compound; space group; system; theory; remark; result; experimental value
Ca3Y3P3Te2S; Cm; -; GLLB-SC; -; orientationally averaged effective hole mass (harmonic average) 0.481 m₀; -
HfTi₂N₂(010) surface; Immm; 8.2 Å film; HSE12s+SOC; -; computed band gap 0.00 eV; -
V₅SeS₃; Cm; -; MACE-MPA-0 (machine-learned potential); -; volume 14.5 Å^3/atom; -
CrSeBr; P3m1; nanosheet, 2 layers; rVV10; -; "largest atomic spin magnetic moment 3.020 μ_B; magneto-crystalline anisotropy energy per atom (positive values indicate an easy axis) -0.015 meV/atom; magnetocrystalline anisotropy energy per unit film area (positive for an easy axis) -0.121 mJ/m²; M_orb for the most magnetic atomic species 0.003 μ_B"; -
Nb₂Ni₃Si Laves phase; -; neutral Nb vacancy defect, 36-atom cell, from the pure elements; HSE06; doubtful: it includes the strain energy of another functional's geometry; formation energy E_f 1.38 eV; -
BaLaAgS₃; Cmcm; Sb-on-S substitution (5-fold site), 1 in 18; r2SCAN; -; "total spin moment per cell 1 μ_B; largest atomic spin magnetic moment 0.323 μ_B"; -
Sr₄Cu₄Si₇Ge; Cm; -; PET-MAD-S 1.6 (machine-learned potential); -; volume 19.3 Å^3/atom; -
Sc₃InAl₄N₈; Pm; O-on-N substitution (site 3 of 8), 6.25% O; v2-sregTM; doubtful: the moment doesn't fit the electron count, so bands are partly filled on this k-mesh; "computed largest energy gap near the Fermi level 1.751 eV; computed energy of the lowest unoccupied state relative to the highest occupied state 0.000 eV"; -
LaYAsSb; R3m; (11-20) surface, 8.6 Å film; AM05; -; E_vac − E_F 3.36 eV; -
ScCo₂(101̄0) surface; P6₃/mmc; 4.1 Å film; r2SCAN; -; "avg. NN distance r_NN 2.423 angstrom; distance between the top and bottom atomic planes of the slab 3.343 angstrom; shortest interatomic distance d_min 2.263 angstrom"; -
La₂P₂SeS; Pnma; -; vdW-DF-cx; -; computed band gap 0.39 eV; -
CaMgAl; P6̄2m; Ge-on-Al substitution (next to 6 Ca and 3 Mg), 1 in 9; LDA; -; DOS near E_F (about ±0.4 eV) 0.461 states/eV per atom; -
AlInN2; Cmmm; -; PBEsol; -; volume 13.4 Å^3/atom; -
CoNi₂CuAl₄; P4mm; neutral Ni vacancy defect (site 2 of 2), 32-atom cell, from the pure elements; r2SCAN; -; formation energy E_f 1.19 eV; -
Zr₅Ti₃N₄; Pmm2; -; r2SCAN; -; DOS near E_F (about ±0.4 eV) 0.497 states/eV per atom; -
K₂CuP; Cmcm; neutral Cu interstitial, 32-atom cell; r2SCAN; -; maximum change in position of a host atom 0.999 angstrom; -
SiC; P3m1; -; MS2; -; "computed largest energy gap near the Fermi level 2.054 eV; computed energy of the lowest unoccupied state relative to the highest occupied state 2.054 eV"; SiC (hexagonal, c = 1.5117 nm, P63mc): band gap 2.86 eV (300 K)
HCoOCl(112̄0) surface; P6₃mc; 8.2 Å film; SevenNet-0 (machine-learned potential); -; surface formation energy 0.29 J/m²; -
Sc₄BBrCl₄; C2/m; neutral Sc vacancy defect (next to 2 B, 2 Br and 2 Cl), 30-atom cell; HSE06; -; DOS near E_F (about ±0.4 eV) 0.199 states/eV per atom; -
Na2HgSe2; I4/mmm; (100) surface, 10.6 Å film; LDA; -; surface formation energy 0.52 J/m²; -
La₈AsP₃Te₄; R3̄m; neutral P interstitial, 32-atom cell; LDA; -; DOS near E_F (about ±0.4 eV) 0.375 states/eV per atom; -
Ta₂SnSe₄; Imm2; -; TM; -; computed band gap 0.00 eV; -
NbAuAl; I4mm; (100) surface, 8.9 Å film; r2SCAN+SOC; -; E_vac − E_F 3.91 eV; -
Zr₂TiS₃Se₃; R3; -; CAM-B3LYP; -; "threshold energy for strong absorption (10 per micrometer) 3.978 eV; reflectance R at λ = 589 nm 22.46 %; RI at 589 nm 2.802; extinction coefficient k at 589 nm 0.000; RI at 193 nm 2.300; extinction coefficient k at 193 nm 1.231"; -
Cs2PuO2Cl4; C2/m; -; PBEsol+SOC; -; "largest atomic spin magnetic moment 1.862 μ_B; largest absolute orbital contribution to an atom's magnetic moment 1.800 μ_B"; -
CaY₃Si₈; P4̄m2; neutral Y vacancy defect (site 1 of 2), 24-atom cell; BEEF-vdW; -; DOS near E_F (about ±0.4 eV) 0.326 states/eV per atom; -
Ba₂Sn₃PbTe₆; Cm; -; r2SCAN; -; "average distance from Pb to its 6 nearest neighbors 3.292 angstrom; average distance from Sn to its 6 nearest neighbors 3.242 angstrom"; -
Bi₂Se₃O₁₀; C2/c; As-on-O substitution (site 4 of 5), 1 in 20; PBEsol; doubtful: the result may have an error that comes from the set-up or the analysis; largest atomic spin magnetic moment 0.183 μ_B; -
Cu2Co2Al7; C2/m; -; r2SCAN; -; average distance from Co to its 10 nearest neighbors 2.555 angstrom; -
InP; -; (100)-cut slab, about 14 Å thick; LDA; -; ionization potential 5.46 eV; -
YbPb₃; -; (111)-cut slab, about 8 Å thick, with Sn for the outermost Pb; HSE06; -; computed band gap 0.00 eV; -
UO₃(100) surface; P2₁2₁2₁; 5.2 Å film; r2SCAN+rVV10; -; surface formation energy 0.71 J/m²; -